Calculated properties

[r²SCAN] MgAg7Zn4 (Cmmm): formation energy per atom = -0.06 eV per atom
[r²SCAN] LiMn2Al8 (Pbam): formation energy per atom = -0.10 eV per atom
[r²SCAN] Sc4AuS2 (Cmcm): formation energy per atom = -1.51 eV per atom
[r²SCAN+rVV10] stannum indium sulfide (R3m, #160): formation energy per atom = -0.70 eV per atom
[r²SCAN] Ba1 Eu1 F5 (C2/c, #15): formation energy per atom = -4.10 eV per atom
[r²SCAN+rVV10] NaC6H3O5N2·H2O (C2, #5): formation energy per atom = -0.46 eV per atom
[r²SCAN+rVV10] Ce1 Zn5 (P6/mmm, #191): formation energy per atom = -0.30 eV per atom
[r²SCAN] Ti2IrGa3 (P63/mmc): formation energy per atom = -0.65 eV per atom
[r²SCAN] Ir5 Mn1 (C2/m, #12): formation energy per atom = -0.15 eV per atom
[r²SCAN] Ni1 Si1 Sr2 (R3m, #160): formation energy per atom = -0.38 eV per atom
[HSE] Bi16 Hg1 O48 Sr7 (P-31m, #162): formation energy per atom = -1.21 eV per atom
[r²SCAN] O11 Sr1 Ti5 (P21/c, #14): formation energy per atom = -3.36 eV per atom
[r²SCAN] Cu1 F5 Rb2 (P4/mmm, #123): formation energy per atom = -2.45 eV per atom
[HSE] B2 O6 Pb1 Sn1 (R-3, #148): formation energy per atom = -2.02 eV per atom
[r²SCAN+rVV10] CaBi2 (C2/m): formation energy per atom = -0.52 eV per atom
[r²SCAN+D4] Li1 O2 Sb1 (C2/c, #15): formation energy per atom = -1.72 eV per atom
[r²SCAN] rutile-type tantalum dioxide: formation energy per atom = -2.81 eV per atom
[r²SCAN] Al2 In1 K1 Te4 (I422, #97): formation energy per atom = -0.71 eV per atom
[r²SCAN] ordered Cd0.2Zn0.8Te0.8S0.2 (Imm2, #44): formation energy per atom = -0.62 eV per atom
[r²SCAN+rVV10] As7 Bi8 Rh1 S24 (P1, #1): formation energy per atom = -0.28 eV per atom
[HSE] Ga1 O6 Ta1 Ti1 (P42nm, #102): formation energy per atom = -2.73 eV per atom
[r²SCAN+U] Co8SbO4(PO4)3F4 (P1): formation energy per atom = -1.96 eV per atom
[r²SCAN] Pr2Ni3Ga (Imm2): formation energy per atom = -0.39 eV per atom
[r²SCAN+rVV10] Ge1 Pb1 S2 (Pmn21, #31): formation energy per atom = -0.44 eV per atom
[r²SCAN+rVV10] Cl6 Cs2 Li1 Sb1 (Fm-3m, #225): formation energy per atom = -1.86 eV per atom
[r²SCAN+rVV10] Bi2 Hf1 (Pnnm, #58): formation energy per atom = -0.20 eV per atom
[r²SCAN] Bi7 Nb1 O28 Si8 (P1, #1): formation energy per atom = -2.29 eV per atom
[r²SCAN] Ne1 Ta54 (P-4m2, #115), NSP calculation: formation energy per atom = 0.12 eV per atom
[HSE] ordered MgSiAs1.5P0.5 (C2, #5): formation energy per atom = -0.42 eV per atom
[r²SCAN+U] O5 Ti2 V1 (Cmcm, #63): formation energy per atom = -3.02 eV per atom
[r²SCAN+rVV10] Bi4 Ni1 Y2 (P-4m2, #115): formation energy per atom = -0.63 eV per atom
[r²SCAN] Ca2MgZn (Cmcm): formation energy per atom = -0.17 eV per atom